Simulation summary

reaction Ni(CO)4* → Ni(CO)3* + CO* on Ni-terminated δ-Ni2Si(100) (axes b < a < c) precovered with 2.9 N(CH3)2 per nm², in-plane cell area 1.05 nm² by harmonic transition-state theory on r2SCAN+rVV10//rev-vdW-DF2 (remark: the same calculation in rev-vdW-DF2 missed its lab check on clean surfaces' barriers; may include the slab's own magnetism; the layer rearranges into a higher form than its reference, and a lower one may exist; an adsorbed state may be short-lived; it may split as it lands; the saddle is mainly another motion than the bond's breaking; may be too fast, as any rise to the separated fragments isn't counted) → log10 of the forward rate constant in s⁻¹ (200 °C) 12.4, log10 of the forward rate constant in s⁻¹ (300 °C) 12.4, log10 of the forward rate constant in s⁻¹ (400 °C) 12.5
a free-standing (010) film of 6 cation layers cut from non-polar orthorhombic (Pbcn) ZrO2, indexed on a 5.0 × 5.6 × 5.2 Å cell, bare by r2SCAN+rVV10 (remark: not checked against measurements; the Pbcn crystal isn't quite a minimum; it may have no barrier to the lower form; only metastable; the k-mesh can miss a band edge) → electron affinity (from the bulk band edge, mean of both faces) 0.08 eV
dissociation of adsorbed H2O2 into adsorbed OOH and H on Ir(111) at an EtCp precoverage of 1.9 nm⁻², in-plane cell area 1.61 nm² by optB88-vdW//rev-vdW-DF2 (remark: the same calculation in rev-vdW-DF2 missed its lab check on clean surfaces' barriers) → activation barrier from the adsorbed reactant 0.39 eV
hydroxylated α-Al2O3(0001) surface with 15.3 bridging OH groups per nm², Zr atom (in ClZr; bonded to Cl, and to 3 O of the surface) of the adsorbed product of the step O-H* + (O)2ZrCl2* → (O)3ZrCl* + HCl (earlier: ZrCl4 binds at O-H and loses Cl as HCl, then the grafted group loses Cl as HCl to another O-H), adsorbed at a surface density of 0.73 × 10¹⁴ per cm² by r2SCAN+rVV10 (remark: the product may have lower forms) → bond length Zr-Cl 2.43 Å, shortest bond length Zr-O (to the surface) 1.91 Å, longest bond length Zr-O (to the surface) 1.93 Å, height above the adsorbate-free surface's top heavy atom 0.9 Å
Si2H6 adsorbed on Si-terminated NbSi2(10-12) precovered with 9.1 Cl per nm², 1.53 nm² cell by RPBE//rev-vdW-DF2 (remark: the layer has a lower arrangement that the search missed; the search may have missed a lower arrangement of the layer; may include a further rebuilding of the surface; a rough estimate, and no saddle) → energy to press the molecule through the layer, relative to the gas 2.74 eV
freestanding anatase (I41/amd) TiO2 (101) slab with 6 cation layers, 2×1 cell, bare, 2 Lu_Ti + 1 V_O per 39 Å² cell, dopants in the second cation layer by one-shot HSE06 on r2SCAN+rVV10 orbitals and geometries (remark: not checked against measurements) → solution energy (taking up bixbyite Lu2O3 and giving off rutile TiO2) 1.082 eV per Lu
WSi2 (I4/mmm), free-standing 1.14 nm thick (110) film, 5 atomic layers, with 5.6 F atoms/nm² adsorbed in an ordered layer on the top face, 300 K, current along [1-1-1] by PBEsol + non-self-consistent spin-orbit coupling on rescaled r2SCAN geometries (remark: not checked against measurements; functionals differ widely on its moments) → ballistic conductance per width 6.39 G₀/nm, ballistic conductance per cross-sectional area 0.436 ×10¹⁵ S/m², ratio to the bulk's ballistic conductance per area 2.66, ratio to the bulk's conductivity (at the same constant relaxation time) 1.24, ratio to the clean film's ballistic conductance (along the same crystal direction) 1.08
second intermediate in the aqueous cleavage of the Si-O bond of SiF3-OSi(OH)3 (a cluster model of SiO2) by F⁻, 4 further explicit waters, etchant at 1 mol/L, associative path; at this point: adduct by ωB97M-V/SMD//B3LYP-D4 → Si-O Wiberg bond order (bond to the leaving group) 0.59, intrinsic atomic orbital charge on the central Si 1.97 e, intrinsic atomic orbital charge on the leaving O -1.05 e
the reaction HCHO* → HCO* + H* on Rh(111) precovered with 6.0 Cl per nm², 1.01 nm² cell by r2SCAN+rVV10//rev-vdW-DF2 (remark: not checked against measurements; the slab's lower magnetic state isn't used) → reaction energy (each species adsorbed separately) -0.64 eV
clean (111) surface of copper, F atom (bonded to Ga, and to Cu of the surface; one of 2 alike) of intact adsorbed GaF3, adsorbed at a surface density of 1.14 × 10¹⁴ per cm² by r2SCAN ΔSCF on r2SCAN+rVV10 geometries (remark: its lab check passed, but had no case like this) → core-level F 1s binding energy (from the Fermi level, calibrated to one measured line) 683.27 eV
a Si dangling bond (backed by three C) near the interface of SiO2 on the polar faces of 4H-SiC, 0.8 Å into the 4H-SiC from interface 1, the Si face, (0001), of 4H-SiC against SiO2, total charge 0, reaction: Si• + H2S → Si-SH + H by RPBE (remark: one path at one site in one model; more than one step, with one saddle converged; not checked against measurements) → energy of the transition state relative to the neutral dangling bond alone and H2S in the gas 3.28 eV
rutile stannic oxide, aluminum-on-tin substitution complexed with a gallium-on-tin substitution, most stable geometry for each charge state by r²SCAN (remark: the supercell may bias an open shell's anisotropy; not checked against measurements) → slope of the formation energy with tensile biaxial strain in the (001) plane (charge -1, Fermi level at the valence band top) 121 meV/%, slope of the formation energy with tensile strain under uniaxial stress along [100] (charge -1, Fermi level at the valence band top) 24 meV/%
non-crystalline In–Ga–Zn oxide with [In]:[Ga]:[Zn] = 3:1:1, Ga atom (bonded to 4 O; 2.57 Å from the defect) at interstitial H (charge +1; as a hydroxyl; nearest metals In at 2.5 Å, Ga at 2.6 Å, In at 2.7 Å, In at 2.7 Å and In at 2.7 Å) by LAK on r2SCAN geometries (remark: such values missed their lab check; a learned potential made the glass) → quadrupole coupling C_Q of ⁷¹Ga -10.4 MHz
reaction MoO2(acac)2* → MoO2(CH3C(O)CC(CH3)O)(acac)* + H* on Mo(110) precovered with 3.4 C2H5 per nm², 1.75 nm² cell, acac: acetylacetonate by optB88-vdW//rev-vdW-DF2 (remark: the same calculation in rev-vdW-DF2 missed its lab check on clean surfaces' barriers) → activation barrier from the adsorbed reactant 0.83 eV, energy of the transition state relative to the gas-phase reactant -4.35 eV, energy of the transition state less that on the clean surface, both relative to the gas 0.92 eV
H at the Σ5 (210)[001] symmetric tilt grain boundary in fcc Au, one solute atom per 0.76 nm² by RPBE (remark: only its sign in r2SCAN was checked against measurements) → Rice-Wang change in the work of separation per solute atom (negative if embrittling) (solute at its most stable site on either fracture surface) -0.47 eV
the gas-phase reaction AuMe3(NH3) → AuMe3 + NH3 by ωB97M-V//PBE0-D3(BJ) (remark: this method missed its lab check) → Gibbs energy of reaction at 700 K and 1 bar 5 kJ/mol
uncoated NiAl(110) substrate, ordered monolayer of the thiol C2H6S (R-SH → RS* + ½ H2, R = ethyl), 4.33 molecules/nm², 1 per cell by rev-vdW-DF2 (remark: this kind of calculation missed its lab check) → monolayer thickness (from the uncoated surface's top atom to the molecules', not counting H) 3.6 Å
non-crystalline In–Ga–Zn oxide with [In]:[Ga]:[Zn] = 2:3:1, O atom (bonded to 1 In, 1 Ga and 1 Zn; 1.54 Å from the defect) at interstitial H (charge -1; as a hydroxyl; nearest metals Zn at 2.3 Å, Zn at 2.4 Å, In at 2.6 Å, Ga at 2.6 Å and Ga at 2.7 Å) by HSE06 on r2SCAN geometries (remark: such values missed their lab check; a learned potential made the glass; metals trap two of the electrons, and in HSE06 such forms are almost never as stable as charge +1; includes a lasting rearrangement of the glass) → quadrupole coupling C_Q of ¹⁷O -3.79 MHz
6-coordinate surface site on α-AlF3(01-12), ligand transfer F* + SiCl(CH3)3 → Cl* + SiF(CH3)3, which hands Cl to a top Al atom (originally bonded to 6 F), surface area of 1.92 nm² per cell by ωB97M-V//r2SCAN+rVV10 (remark: not checked against measurements; the product has a lower form) → reaction energy (from the separated reactants to the separated products) 0.69 eV, desorption energy of the gaseous product 1.50 eV
AlH(CH3)2(ads) → AlH(CH3)(ads) + CH3(ads) on θ-CuAl2(001) (Al-terminated, I precoverage 6.8 nm⁻²), in-plane cell area 1.46 nm² by rev-vdW-DF2 (remark: this method missed its lab check on clean surfaces' barriers; the surface itself rearranges) → reverse activation barrier from the separately adsorbed products 0.94 eV, energy of the transition state relative to the gas-phase reactant -0.15 eV
indium(III) phosphide, phosphorus on the indium site complexed with a silicon-on-indium substitution, charge +2, spin 1/2, about Cs symmetry, nucleus: In with 4 P at 2.55 to 2.62 Å, 6.15 Å from the atom with the most spin by HSE06 (remark: the isotropic part lacks core polarization) → isotropic ¹¹⁵In hyperfine coupling a 100 MHz, axial ¹¹⁵In hyperfine coupling b (A∥ = a + 2b) 8.40 MHz
β-silicon nitride, technetium-on-silicon substitution, μ_tot(q = 0) = 1 μB, μ_tot(q = -1) = 0 μB by r²SCAN (remark: from an extrapolated curve; such barriers missed their lab check, and real ones can be far lower) → classical capture barrier from the configuration-coordinate curves (hole capture at charge -1) 1.70 eV
borophosphosilicate glass with three B and two P to 14 Si (modelled as Si28B6P4O75), reaction P=O + H2 → P(H)-OH of one molecule with one P=O bond, at one 1.46 Å bond picked for a low transition state, with the attacked P bonded to O at 1.46, O at 1.55, O at 1.57 and O at 1.57 Å, and the double bond's O to 1 P by r2SCAN+rVV10 (remark: this method missed its lab check on reaction energies; the glass is a bond-switching model) → free energy of reaction (each gas at 1 bar, 25 °C) 1.60 eV, free energy of reaction (each gas at 1 bar, 400 °C) 2.08 eV, free energy of reaction (each gas at 1 bar, 900 °C) 2.72 eV
cubic diamond (carbon), substitutional magnesium dopant complexed with a substitutional tin dopant, most stable geometry for each charge state by HSE06 → lowest principal value of the elastic dipole (positive if it expands the crystal) (charge 0) 32.8 eV, middle principal value of the elastic dipole (positive if it expands the crystal) (charge 0) 81.7 eV, highest principal value of the elastic dipole (positive if it expands the crystal) (charge 0) 81.7 eV
aqueous cleavage of the Si-Ge bond of SiH2-Ge on an edge of a ten-atom cage cut from silicon and capped with H, as on a (100) face, with Si elsewhere (a cluster model of SiGe) by water, neat H₂O, direct path not via an adduct, 3 added explicit H₂O by PBE0-D3(BJ)/SMD//B3LYP-D4 (remark: this method missed its lab check; ωB97M-V's barriers for Ge and SiGe are far above those from measured etch rates) → Gibbs energy barrier at 25 °C (largest rise from the reactants or any minimum reached first) 94.4 kJ/mol, log10 of the Eyring rate per bond in s⁻¹ (25 °C, in pure water) -3.7
hexagonal ruthenium metal (P6_3/mmc), substitutional antimony dopant by PBEsol on r2SCAN geometries (remark: not checked against measurements) → solution energy (against bulk Sb) 0.72 eV
trigonal Ni2Al3 (P-3m1), calcium diffusion via vacancies, Ni-site substitutional–vacancy pair, vacancy also on the Ni site by r²SCAN (remark: in the lowest pair an atom of Al has filled the Ni vacancy and left its own site empty) → magnetic moment of Ca (in the lowest state) 0 μB, relaxation volume (in the lowest state) 14.9 Å³, shortest Ca-Al distance (in the lowest state) 2.87 Å, shortest Ca-Ni distance (in the lowest state) 3.02 Å
gas-phase dissociative electron attachment e⁻ + TeCl(OSiMe3) → Te(OSiMe3) + Cl⁻ by ωB97M-V//ωB97X-D3(BJ) (remark: not checked against measurements) → thermochemical threshold energy at 0 K -0.90 eV
amorphous In2O3, In atom (bonded to 6 O at 2.13 to 2.28 Å), defect-free, quenched sample 6 by r2SCAN with semicore states (remark: such values missed their lab check, which had only other elements; a learned potential made the glass) → quadrupole coupling C_Q of ¹¹⁵In 144 MHz
gaseous Se(NH2)(NHtBu), name: amido(tert-butylamido)selenium by binary-encounter-Bethe (BEB) theory on G0W0 levels//ωB97X-D3(BJ) (remark: this method missed its lab check) → peak total electron-impact ionization cross section 21.6 Å²
In-Zn-O in the amorphous phase (In:Zn at. ratio 1:2), Zn atom (bonded to 4 O; 3.80 Å from the defect) at an O vacancy holding one H (charge -1; as H on metal; the missing O was bonded to 3 Zn; nearest metals Zn at 1.7 Å, Zn at 1.7 Å, Zn at 2.8 Å, Zn at 3.1 Å and In at 3.1 Å) by r²SCAN (remark: such values missed their lab check; a learned potential made the glass; it may ionize in a larger cell; metals trap two of the electrons, and in HSE06 such forms are almost never as stable as charge +1; includes a lasting rearrangement of the glass) → quadrupole coupling C_Q of ⁶⁷Zn -14.6 MHz, field-gradient asymmetry η 0.60
gallium(III) arsenide, arsenic on the gallium site complexed with a beryllium-on-gallium substitution, charge -1, atom: As with 4 As at 2.57 to 2.64 Å, part of the defect by r2SCAN ΔSCF (remark: such values missed their lab check; one k-point can split like atoms by about 0.3 eV) → core-level As 3d binding-energy shift (relative to the perfect crystal) 0.49 eV, initial-state part of the As 3d shift (relative to the perfect crystal) 0.64 eV, final-state (screening) part of the As 3d shift (relative to the perfect crystal) -0.15 eV